crystal; case; method; remark; result
an adlayer of CN on Si-terminated CoSi2(111); 1.12 nm² cell; r2SCAN+rVV10//rev-vdW-DF2; not checked against measurements; "adlayer energy of formation normalized per adsorbate, 0.9 adsorbates per nm², reference gases CH4, NH3 and H2 2.70 eV; adlayer energy of formation normalized per adsorbate, 3.6 adsorbates per nm², reference gases CH4, NH3 and H2 2.65 eV; adlayer energy of formation normalized per adsorbate, 5.4 adsorbates per nm², reference gases CH4, NH3 and H2 2.63 eV; adlayer energy of formation normalized per adsorbate, 8.1 adsorbates per nm², reference gases CH4, NH3 and H2 2.66 eV; adlayer energy of formation normalized per adsorbate, 9.0 adsorbates per nm², reference gases CH4, NH3 and H2 2.83 eV"
an adlayer of CH3C on Al-terminated Al3Ta(110); 1.4 nm² cell; RPBE//rev-vdW-DF2; "not checked against measurements; the surface itself rearranges; at best metastable in rev-vdW-DF2"; ΔEf per adsorbate at 10.0 nm^-2 vs. CH4(g) and H2(g), mean 3.56 eV
HCOO adlayer on the Mo(111) surface; 1.2 nm² cell; rev-vdW-DF2; -; "adlayer energy of formation normalized per adsorbate, 0.8 adsorbates per nm², reference gases H2O, CH4 and H2 -0.25 eV; adlayer energy of formation normalized per adsorbate, 2.5 adsorbates per nm², reference gases H2O, CH4 and H2 -0.32 eV; adlayer energy of formation normalized per adsorbate, 5.0 adsorbates per nm², reference gases H2O, CH4 and H2 -0.31 eV; adlayer energy of formation normalized per adsorbate, 5.8 adsorbates per nm², reference gases H2O, CH4 and H2 -0.26 eV; adlayer energy of formation normalized per adsorbate, 7.5 adsorbates per nm², reference gases H2O, CH4 and H2 0.08 eV; adlayer energy of formation normalized per adsorbate, 8.3 adsorbates per nm², reference gases H2O, CH4 and H2 0.34 eV"
P adatom layer on the NiSi (010) facet with mixed nickel/silicon termination (axis convention b < a < c); 1.16 nm² cell; optB88-vdW//rev-vdW-DF2; "not checked against measurements; at best metastable in rev-vdW-DF2"; ΔEf per adsorbate at 15.6 nm^-2 vs. PH3(g) and H2(g), mean -0.49 eV
an adlayer of OH on Pt(111); 1.29 nm² cell; optB88-vdW//rev-vdW-DF2; -; "ΔEf per adsorbate at 0.8 nm^-2 vs. H2O(g) and H2(g), mean 0.63 eV; ΔEf per adsorbate at 2.3 nm^-2 vs. H2O(g) and H2(g), mean 0.45 eV; ΔEf per adsorbate at 9.3 nm^-2 vs. H2O(g) and H2(g), mean 0.42 eV; ΔEf per adsorbate at 11.7 nm^-2 vs. H2O(g) and H2(g), mean 0.44 eV; ΔEf per adsorbate at 14.8 nm^-2 vs. H2O(g) and H2(g), mean 0.46 eV; ΔEf per adsorbate at 16.3 nm^-2 vs. H2O(g) and H2(g), mean 0.65 eV"
an adlayer of acac on Al-terminated θ-CuAl2(001); 1.46 nm² cell, acac: acetylacetonate; optB88-vdW//rev-vdW-DF2; "not checked against measurements; the surface itself rearranges"; "adlayer energy of formation normalized per adsorbate, 1.4 adsorbates per nm², reference gases CH4, H2O and H2 2.08 eV; adlayer energy of formation normalized per adsorbate, 2.7 adsorbates per nm², reference gases CH4, H2O and H2 2.05 eV; adlayer energy of formation normalized per adsorbate, 3.4 adsorbates per nm², reference gases CH4, H2O and H2 2.49 eV; adlayer energy of formation normalized per adsorbate, 4.1 adsorbates per nm², reference gases CH4, H2O and H2 3.01 eV"
SiH adlayer on the Rh(211) surface; 1.07 nm² cell; optB88-vdW//rev-vdW-DF2; at best metastable in rev-vdW-DF2; ΔEf per adsorbate at 16.9 nm^-2 vs. SiH4(g) and H2(g), mean -0.98 eV
F overlayer of adatoms on Si-terminated TaSi2(10-12); 1.53 nm² cell; rev-vdW-DF2; not checked against measurements; "adsorbate formation energy averaged over the layer, 0.7 nm⁻², with the chemical potential set by F2(g) -3.91 eV; adsorbate formation energy averaged over the layer, 2.0 nm⁻², with the chemical potential set by F2(g) -3.90 eV; adsorbate formation energy averaged over the layer, 5.9 nm⁻², with the chemical potential set by F2(g) -3.92 eV"
N(CH3)2 on CsCl-type RuSi(110) with mixed Ru/Si termination; 0.97 nm² cell; r2SCAN+rVV10//rev-vdW-DF2; "not checked against measurements; the surface itself rearranges; a forced packing, past saturation"; adlayer energy of formation normalized per adsorbate, 7.2 adsorbates per nm², reference gases CH4, NH3 and H2 3.01 eV
an adlayer of MoCp on Si-terminated Mo3Si(110); 2.03 nm² cell; optB88-vdW//rev-vdW-DF2; not checked against measurements; "average formation energy per adsorbate with respect to solid Mo, CH4 gas and H2 gas, 0.5 adsorbates/nm² 4.25 eV; average formation energy per adsorbate with respect to solid Mo, CH4 gas and H2 gas, 1.0 adsorbates/nm² 4.28 eV; average formation energy per adsorbate with respect to solid Mo, CH4 gas and H2 gas, 1.5 adsorbates/nm² 4.31 eV; average formation energy per adsorbate with respect to solid Mo, CH4 gas and H2 gas, 2.0 adsorbates/nm² 4.31 eV; average formation energy per adsorbate with respect to solid Mo, CH4 gas and H2 gas, 3.0 adsorbates/nm² 4.58 eV; average formation energy per adsorbate with respect to solid Mo, CH4 gas and H2 gas, 3.4 adsorbates/nm² 4.74 eV"
atomic molybdenum adsorbed as a layer on Si-terminated tetragonal MoSi2(112); 1.24 nm² cell; RPBE//rev-vdW-DF2; "not checked against measurements; the surface itself rearranges; at best metastable in rev-vdW-DF2; lies above a mixture of thinner and denser layers in rev-vdW-DF2; may be far too high, as forms that rebuild the surface were set aside"; average formation energy per adsorbate at a coverage of 12.9 nm⁻², relative to bulk Mo 0.57 eV
an adlayer of Cp on Al/Ir-terminated IrAl(110); 1.02 nm² cell; optB88-vdW//rev-vdW-DF2; not checked against measurements; "ΔEf per adsorbate at 1.0 nm^-2 vs. CH4(g) and H2(g), mean 4.82 eV; ΔEf per adsorbate at 2.0 nm^-2 vs. CH4(g) and H2(g), mean 4.79 eV; ΔEf per adsorbate at 3.9 nm^-2 vs. CH4(g) and H2(g), mean 5.10 eV"
an adlayer of Cp on Al-terminated Al3Ti(110); 1.87 nm² cell; r2SCAN+rVV10//rev-vdW-DF2; not checked against measurements; "ΔEf per adsorbate at 0.5 nm^-2 vs. CH4(g) and H2(g), mean 5.94 eV; ΔEf per adsorbate at 1.1 nm^-2 vs. CH4(g) and H2(g), mean 5.95 eV; ΔEf per adsorbate at 1.6 nm^-2 vs. CH4(g) and H2(g), mean 5.96 eV; ΔEf per adsorbate at 2.1 nm^-2 vs. CH4(g) and H2(g), mean 5.97 eV; ΔEf per adsorbate at 2.7 nm^-2 vs. CH4(g) and H2(g), mean 6.04 eV; ΔEf per adsorbate at 3.2 nm^-2 vs. CH4(g) and H2(g), mean 6.12 eV"
O/Ni(111) adlayer system with atomic O; 0.85 nm² cell; r2SCAN+rVV10//rev-vdW-DF2; "not checked against measurements; a forced packing, past saturation"; adsorbate formation energy averaged over the layer, 18.9 nm⁻², with the chemical potential set by O2(g) -1.25 eV
adlayer of TiCp on Si-terminated C54-TiSi2(111); 1.82 nm² cell; optB88-vdW//rev-vdW-DF2; "not checked against measurements; the surface itself rearranges; a forced packing, past saturation; the program warned about an electronic state"; average formation energy per adsorbate with respect to solid Ti, CH4 gas and H2 gas, 5.0 adsorbates/nm² 4.58 eV
an adlayer of N(CH3)2 on Ni-terminated δ-Ni2Si(100) (axes b < a < c); 1.05 nm² cell; r2SCAN+rVV10//rev-vdW-DF2; not checked against measurements; adlayer energy of formation normalized per adsorbate, 5.7 adsorbates per nm², reference gases CH4, NH3 and H2 1.72 eV
Nb overlayer of adatoms on Si-terminated NbSi2(10-12); 1.53 nm² cell; r2SCAN+rVV10//rev-vdW-DF2; "not checked against measurements; the surface itself rearranges; at best metastable in rev-vdW-DF2; may be far too high, as forms that rebuild the surface were set aside"; average formation energy per adsorbate at a coverage of 16.9 nm⁻², relative to bulk Nb 0.24 eV
CH adlayer on the W(110) surface; 1.14 nm² cell; optB88-vdW//rev-vdW-DF2; -; ΔEf per adsorbate at 14.1 nm^-2 vs. CH4(g) and H2(g), mean 0.99 eV
atomic C adlayer on Si/Ti-terminated Ti5Si3(0001); 1.44 nm² cell; r2SCAN+rVV10//rev-vdW-DF2; "not checked against measurements; the surface itself rearranges; a forced packing, past saturation; run without spin, with rev-vdW-DF2's change with spin added"; ΔEf per adsorbate at 16.0 nm^-2 vs. CH4(g) and H2(g), mean 1.60 eV
NH2 adsorbate layer on the Si termination of TiSi(210) (axis convention b < c < a); 0.97 nm² cell; RPBE//rev-vdW-DF2; "not checked against measurements; the surface itself rearranges; at best metastable in rev-vdW-DF2"; ΔEf per adsorbate at 14.4 nm^-2 vs. NH3(g) and H2(g), mean 0.45 eV
an adlayer of atomic H on Hf/N-terminated HfN(100); 1.03 nm² cell; r2SCAN+rVV10//rev-vdW-DF2; "not checked against measurements; lies above a mixture of thinner and denser layers in rev-vdW-DF2; the program warned about an electronic state"; adsorbate formation energy averaged over the layer, 7.8 nm⁻², with the chemical potential set by H2(g) -0.37 eV
an adlayer of BH on Ru(0001); 1.02 nm² cell; RPBE//rev-vdW-DF2; -; "ΔEf per adsorbate at 21.6 nm^-2 vs. BH3(g) and H2(g), mean -1.15 eV; ΔEf per adsorbate at 23.6 nm^-2 vs. BH3(g) and H2(g), mean -1.06 eV"
CHC-covered Si-terminated NiSi2(111); 1.15 nm² cell; RPBE//rev-vdW-DF2; not checked against measurements; ΔEf per adsorbate at 0.9 nm^-2 vs. CH4(g) and H2(g), mean 4.26 eV
O/Cu(111) adlayer system with atomic O; 0.9 nm² cell; rev-vdW-DF2; -; "adsorbate formation energy averaged over the layer, 1.1 nm⁻², with the chemical potential set by O2(g) -1.75 eV; adsorbate formation energy averaged over the layer, 4.4 nm⁻², with the chemical potential set by O2(g) -1.76 eV"